Calculated properties

1. AsSiTi (#129), (001) slab: DFT-r2SCAN work function 4.91 eV
2. Ta2NbW2Re4 intermetallic (#139), (219) slab: DFT-r2SCAN work function 4.23 eV
3. Lu5Pd2Cu intermetallic (#140), (102) slab: DFT-r2SCAN work function 3.27 eV
4. BaPtO3 (P63/mmc), (10-10) surface: DFT-r2SCAN work function 3.78 eV